First-principles data

Crystal  Symmetry  Theory  Remark  Result
MoCoRh₅Ga  Pmmm  SevenNet-l3i5 (machine-learned potential)  -  heat of formation -0.27 eV/atom
K₂NaInI₄  P2/m  PBEsol  without LO-TO splitting  highest phonon wavenumber at q = 0 (without LO–TO splitting) 132 1/cm